When Zn$_2$Y$_2$Te (R$\bar{3}$m, rhombohedral) is calculated with r2SCAN meta-GGA, the formation energy per atom is -0.90 eV atom⁻¹. We ran r²SCAN+rVV10 shifted to the HSE06 gap on C$_6$H$_4$Ag$_2$N$_8$ (Pna2$_1$, orthorhombic) and found that its refractive index along the a axis at 589 nm is 2.20, its refractive index n along [010] at λ = 589 nm is 1.72 and its RI at 589 nm (along c) is 2.14. We ran r²SCAN+rVV10 on SnHgAg$_2$Te$_4$ (I$\bar{4}$2m, tetragonal) and found that its silver 4d occupation number per atom is 9.9, its silver 4d band centre (filled states only, Fermi level at zero) is -4.10 eV, its mercury 5d occupation number per atom is 10, its mercury 5d band centre (filled states only, Fermi level at zero) is -7.18 eV, its tin 5s occupation number per atom is 1.4 and its tin 5s band centre (filled states only, Fermi level at zero) is -8.32 eV. We ran r2SCAN meta-GGA on PtAgZn6 (P-6m2) and found that its real dielectric function ε$_1$(633 nm) is -11 and its optical dielectric constant (imaginary part, 633 nm) is 5.9.